First-principles data

Compound & Symmetry & Case & Theory & Result \\
\hline
Ni2Zn3Ge & Fd-3m & (100) surface & the study of adsorption in HSE06+D4 (starting from r²SCAN+rVV10's structures) & ΔE_O* (HSE06+D4) 0.13 eV \\
Ca3Mg3Al10Te20 & R3, no. 146 & - & r²SCAN & D_calc 4.25 g/cm^3; decomposition energy (negative if stable) 46 meV atom⁻¹; cohesive energy of the solid 3.40 eV per atom \\
Ir2As & Fm-3m & (110) surface & r²SCAN+rVV10 & electron work function 4.99 eV \\
double perovskite Ba2NiMoO6 & Fm-3m, no. 225 & ion: O, by: vacancy, directions: 3 & a learned potential (on structures that it relaxed and DFT didn't) & MLIP migration energy for three-dimensional vacancy-mediated O diffusion 1.40 eV \\
alacranite (As8S9) & P2/c & - & DD-RSH-CAM with spin-orbit coupling & calculated DD-RSH-CAM minimum direct gap minus fundamental gap 0.00 eV \\
LiCuAl & P-3m1, no. 164 & (01-12) slab & r²SCAN & electron work function 3.41 eV \\
TlBi12O20 & I23, no. 197 & - & PBEsol & modulus of rigidity (G) 33 GPa; Young's modulus E 84 GPa \\
Ba8Ni3Ta4O24 & R-3m & - & r²SCAN+U & total magnetic moment per atom 0.00 Bohr magnetons per atom \\